Eu(SCN)2 (C2/c) was studied in HSE06, where its optical permittivity ε$_{opt}$ equals 3.64, its RI equals 1.91, its birefringence Δn equals 0.351, its reflectance in the transparent region below the gap equals 0.098 and its electronic contribution to the polarizability equals 14.4 Å³ per formula unit.
Within r2SCAN, Sc$_2$Ga$_2$Te (R$\bar{3}$m, rhombohedral) is found to have a T$_c$ (μ* = 0.10) of 0.00 K and a T$_c$ (μ* = 0.16) of 0.00 K.
Within r2SCAN+rVV10, CsSnSe$_3$ (P$\bar{1}$, triclinic) is found to have a highest phonon frequency ω$_{max}$ of 258 1/cm, an ω$_{LO}$,max at Γ of 258 1/cm, a mean phonon frequency of 115 1/cm, a T$_D$ derived from the average phonon frequency of 221 K, a widest gap in the phonon density of states of 20 1/cm and a zero-point vibrational energy of 21.4 meV per atom.
GeSiTe$_3$ (P$\bar{3}$1m, trigonal) (absolute temperature 600 K) was studied in r2SCAN+rVV10, where its ω at 50% κ$_{ph}$ accumulation equals 33 1/cm and its ω at 90% κ$_{ph}$ accumulation equals 71 1/cm.
IrBi2 (P21/c, monoclinic) was studied in HSE06 with spin–orbit coupling, where its electrical conductivity divided by relaxation time (undoped, third-best conducting axis, 300 K) equals 0.18 ×10¹⁸ per Ω m s, its electrical conductivity divided by relaxation time (undoped, third-best conducting axis, 600 K) equals 0.99 ×10¹⁸ per Ω m s and its electrical conductivity divided by relaxation time (undoped, third-best conducting axis, 900 K) equals 3.0 ×10¹⁸ per Ω m s.
Holes in BaBi$_2$O$_6$ (P$\bar{3}$1m, trigonal) was studied in r2SCAN with spin–orbit coupling, where its S at carrier concentration 1e+18 cm⁻³ and T = 900 K equals 896 μV K⁻¹, its S at carrier concentration 1e+19 cm⁻³ and T = 900 K equals 698 μV K⁻¹, its S at carrier concentration 1e+20 cm⁻³ and T = 900 K equals 499 μV K⁻¹ and its S at carrier concentration 1e+21 cm⁻³ and T = 900 K equals 301 μV K⁻¹.
Gd$_2$GeO$_5$ (P2$_1$/c, monoclinic) (absolute temperature 300 K) was studied in r2SCAN, where its ω at 50% κ$_{ph}$ accumulation equals 53 1/cm and its ω at 90% κ$_{ph}$ accumulation equals 185 1/cm.
Ca4AsNSe (I4mm, tetragonal) was studied in r2SCAN, where its highest linear electro-optical (Pockels) coefficient equals 2.61 pm/V, its maximum electro-optic figure of merit n³r equals 42.5 pm/V and its highest n³r normalized by the relative permittivity in the field direction equals 2.77 pm/V.
Holes in BaCa$_2$MgSi$_2$O$_8$ (P$\bar{3}$, trigonal) was studied in HSE06 with spin–orbit coupling (remark: The holes are so heavy that they may hop rather than move in bands, which the calculation assumes), where its S at carrier concentration 1e+18 cm⁻³ and T = 600 K equals 835 μV K⁻¹, its S at carrier concentration 1e+19 cm⁻³ and T = 600 K equals 637 μV K⁻¹, its S at carrier concentration 1e+20 cm⁻³ and T = 600 K equals 439 μV K⁻¹ and its S at carrier concentration 1e+21 cm⁻³ and T = 600 K equals 241 μV K⁻¹.
Within r2SCAN, SrRh$_6$As$_4$ (P$\bar{6}$m2, hexagonal) is found to have a minimum Rh–As interatomic distance of 2.47 Å and a minimum Sr–As interatomic distance of 3.07 Å.
Bi$_2$MgPdO$_6$ (P2$_1$/c, monoclinic) (absolute temperature 600 K) was studied in r2SCAN, where its median mean free path Λ of thermal energy carriers equals 18 nm, its median v$_g$ (heat carriers) equals 2.3 km/s and its median τ$_{ph}$ (heat carriers) equals 6.9 ps.
Within r2SCAN, In$_2$S$_3$ (R$\bar{3}$c, rhombohedral) is found to have an average total dielectric constant (electronic + ionic) of 18.8, an average polar phonon energy of 35 meV and an average phonon energy ⟨ħω⟩ of 23 meV. Experiment gives In2S3 (β, I41/amd) a static permittivity of 13.5 (300 K, n-type).
Within HSE06 with spin–orbit coupling, electrons in ordered SnTe$_{0.25}$Se$_{0.5}$S$_{0.25}$ (P2/m, monoclinic) is found to have a largest ratio of power factor to scattering time at 300 K of 5.9 ×10¹⁰ W/(m K² s), a largest ratio of power factor to scattering time at 600 K of 24 ×10¹⁰ W/(m K² s) and a largest ratio of power factor to scattering time at 900 K of 53 ×10¹⁰ W/(m K² s).
Within r2SCAN+rVV10, K$_3$InP$_2$ (Ibam, orthorhombic) is found to have a hull distance of 0.0 meV per atom, a cohesive energy of 2.61 eV/atom and a mass per unit volume of 2.64 g/cm3. When it is measured, the density is 2.58 g/cm³ (orthorhombic, X-ray density).
YbCoGe2 (Cmcm) was studied in r2SCAN, where its rms displacement of Ge along the a axis at 298 K equals 0.110 Å, its rms vibrational amplitude of Ge in the b direction at 298 K equals 0.088 Å and its rms displacement of Ge along c at 298 K equals 0.087 Å.
Within r2SCAN+rVV10, As$_2$TeSe$_2$ (C2/m, monoclinic) is found to have a mass-specific isochoric heat capacity at 298 K of 0.276 kJ/(kg K).